Simulation summary

Compound & Symmetry & Method & Remark & Result \\
\hline
Y3IrGe3 & C2/m & r2SCAN & - & L* (CIELAB colour) 70; CIELAB red-green coordinate a* 0.00; CIELAB b* -1; chroma C* 1 \\
Mg6Ag2Al & #71 & r2SCAN & - & real part of the dielectric constant at a wavelength of 633 nm -29; imaginary permittivity ε″ at 633 nm 17 \\
CaNbF6 & P-1 & r2SCAN & - & volume 18.9 Å³ per atom \\
Rb3MnBr7 & P4/mbm & r²SCAN+U+rVV10 & - & magnetization 0.095 T \\
NaMnAs2O7 & #5 & r²SCAN+U & - & theoretical density 4.21 g cm⁻³ \\
CaMg4In5 & #123 & r2SCAN & elastically unstable & theoretical density 4.94 g cm⁻³ \\
Rb3HPo & Pm-3m & r²SCAN+rVV10 & - & distance to the convex hull 0.0 meV atom⁻¹; E_coh 2.25 eV/atom; theoretical density 4.36 g cm⁻³; DFT+SOC formation energy -0.752 eV/atom \\
NaMgInCl6 & #163 & r²SCAN+rVV10 shifted to the HSE06 gap & - & long-wavelength refractive index 1.74; electronic part of the relative permittivity (ε_el) 3.01; RI at 589 nm 1.76; Δn (long-wavelength limit) 0.019; double refraction for 589 nm light 0.021; V_d 41 \\